First-principles data

Compound	Case	Functional	Remark	C_Q(¹⁷O) [MHz]	Quadrupolar asymmetry
amorphous InGaZnO4 of low density (4.75 g/cm³)	O atom (bonded to 2 In and 2 Zn; 3.58 Å from the defect) at an O vacancy holding one H (charge -1; as H on metal; the missing O was bonded to 2 In, 1 Ga and 1 Zn; nearest metals Zn at 2.1 Å, Ga at 2.2 Å, In at 2.6 Å, Ga at 3.2 Å and In at 3.2 Å)	DFT (r2SCAN)	such values missed their lab check; a learned potential made the glass; it may ionize in a larger cell; metals trap two of the electrons, and in HSE06 such forms are almost never as stable as charge +1; includes a lasting rearrangement of the glass	2.56	0.54